First-principles data

* ZrO2:In (6.25 cat%) in the monoclinic P21/c phase with compensating V_O on 1.56% of sites, lattice-matched to the polar phase's (001) plane under -2% biaxial strain, own minimum-energy orientation, cation disorder from a single Zr30In2O63 SQS: r2SCAN+rVV10 average Bader charge per In atom 2.00 e, average Bader charge per Zr atom 2.67 e, average Bader charge per O atom -1.34 e
* In+Ta co-substituted Hf0.5Zr0.5O2 with the tetragonal P42/nmc structure (cation-site fractions: 12.5% In, 12.5% Ta), fully relaxed Hf12Zr12In4Ta4O64 supercell, one special quasi-random structure: r2SCAN+rVV10 average Bader charge per In atom 2.02 e, average Bader charge per Hf atom 2.74 e, average Bader charge per Zr atom 2.69 e, average Bader charge per Ta atom 3.02 e, average Bader charge per O atom -1.33 e
* amorphous oxide of indium and antimony, metal atomic ratio 5:1: r2SCAN (remark: a learned potential made the glass; not checked against measurements) mean net Bader charge of In 1.95 e, mean net Bader charge of Sb 3.04 e, mean net Bader charge of O -1.28 e
* In+Ta co-substituted Hf0.5Zr0.5O2 with the tetragonal P42/nmc structure (cation-site fractions: 6.25% In, 6.25% Ta), fully relaxed Hf14Zr14In2Ta2O64 supercell, one special quasi-random structure: r2SCAN+rVV10 average Bader charge per In atom 2.02 e, average Bader charge per Hf atom 2.74 e, average Bader charge per Zr atom 2.70 e, average Bader charge per Ta atom 3.04 e, average Bader charge per O atom -1.35 e
* In,Nb-codoped polar orthorhombic ZrO2 (Pca2₁) with 3.12% In and 3.12% Nb on the cation sites, fully relaxed Zr30InNbO64 supercell, one special quasi-random structure: r2SCAN+rVV10 average Bader charge per In atom 2.04 e, average Bader charge per Zr atom 2.69 e, average Bader charge per Nb atom 2.88 e, average Bader charge per O atom -1.34 e
* amorphous oxide of indium and germanium, metal atomic ratio 5:1: r2SCAN (remark: a learned potential made the glass; not checked against measurements) mean net Bader charge of In 1.95 e, mean net Bader charge of Ge 2.46 e, mean net Bader charge of O -1.29 e
* Hf0.5Zr0.5O2:In (18.8 cat%) in the monoclinic P21/c phase with compensating V_O on 4.69% of sites, fully relaxed Hf13Zr13In6O61 supercell, one special quasi-random structure: r2SCAN+rVV10 average Bader charge per In atom 2.00 e, average Bader charge per Hf atom 2.71 e, average Bader charge per Zr atom 2.68 e, average Bader charge per O atom -1.34 e